Simulation summary

WHfSe4 (space group P3m1, no. 156) | LDA (remark: doubtful: it includes the strain energy of another functional's geometry) | E_f -0.7 eV per atom
ZrSiO4 (space group P2, no. 3) | SevenNet-0 (machine-learned potential) | E_f -3.0 eV per atom; vs observed: ZrSiO4 (phase not stated): formation enthalpy = -2033.4 kJ/mol (298 K)